Calculated properties

[optB88-vdW] ZrTaRu2 intermetallic in P4/mmm, #123: density of states N(E) averaged over approximately E_F ± 0.2 eV = 0.876 states/eV per atom, average Fermi velocity = 3.582 10⁵ m/s
[LDA (VWN)] spinel magnesium orthogermanate: theoretical energy band gap = 3.30 eV; vs observed: Mg2GeO4 (spinel, Fd-3m): optical gap = 5.1 eV (film, spectroscopic ellipsometry)
[r²SCAN] ordered Mg0.75Zn0.25O in Cmmm, #65, ε_biax = +1.2% in the (001) plane: longest Mg bond length in the first coordination shell = 2.133 angstrom, lattice strain Δd/d_0 of the (001) planes = -0.613 %
[HSE] CoAl4 intermetallic in R-3m, #166 (remark: doubtful: the run may have ended in a false, metastable or unconverged electronic or spin state; without LO-TO splitting): highest Γ-point phonon frequency = 353 cm⁻¹
[MVS] Zn4AsPN6 in Cm, #8, +2% biaxial (010) strain at constant perpendicular cell length: theoretical energy band gap = 2.50 eV
[OFR2] AlBNP in Pmm2, #25, -2.4% strain applied along the [001] axis: density of states N(E) averaged over approximately E_F ± 0.2 eV = 0.155 states/eV per atom, average Fermi velocity = 8.826 10⁵ m/s, strain energy = 4.138 meV atom⁻¹, stress along the uniaxial loading direction (positive for tension) = -4.353 GPa
[PBEsol+D3(BJ)] ZnCdHgO3 (zinc cadmium mercury oxide) in P1, #1 (remark: doubtful: it includes the strain energy of another functional's geometry): enthalpy of formation = -0.89 eV per atom
[r²SCAN] NaBaSrO6I in F-43m, #216 (remark: doubtful): hole eff. mass (directional harmonic avg.) = 1.669 m₀
[PBEsol+DMFT] zinc metavanadate in C2, #5, ε_biax = +1.5% in the (100) plane: largest screened d-shell local moment in the paramagnetic phase = 0.000 μ_B, highest instantaneous on-site magnetic moment of the d electrons = 1.468 μ_B
[LMBJ] K4TlF5 (potassium thallium fluoride) in I4, #79 (remark: doubtful): average electron effective mass = 1.20 m₀
[r²SCAN] CsCuC2 (cesium copper carbide) in P4/mmm, #123: mass per unit volume = 3.242 g/cm3, average distance from each atom to its closest neighbor = 1.943 angstrom, a-axis lattice constant = 4.798 angstrom, lattice parameter c = 4.905 angstrom, mean distance between the cesium site and the 8 closest atoms = 3.450 angstrom
[Stillinger-Weber (force field)] ordered CdS0.4Se0.6 in R3m, #160, ε_biax = -0.5% in the (0001) plane (remark: without LO-TO splitting): highest Γ-point phonon frequency = 369 cm⁻¹